compound  case  method  remark  result
N on O's site near the interface of amorphous HfO2 on amorphous In3GaZn2O8  2.6 Å into the amorphous In3GaZn2O8 from interface 1  TASK  one site in one model; a metastable level in HSE06; the glass itself may hold the carrier; includes a wider rearrangement of the stack; the same calculation in HSE06 missed its lab check  +2/+1 trap level above the valence band edge of amorphous In3GaZn2O8 0.84 eV; +1/0 trap level above the valence band edge of amorphous In3GaZn2O8 0.26 eV
C on O's site near the interface of amorphous Al2O3 on amorphous In3GaZn2O8  5.3 Å into the amorphous In3GaZn2O8 from interface 1  HSE06 hybrid DFT  one site in one model; one charge is only metastable; includes a wider rearrangement of the stack; an unsure charge correction; this method missed its lab check  +6/+5 trap level above the valence band edge of amorphous In3GaZn2O8 5.21 eV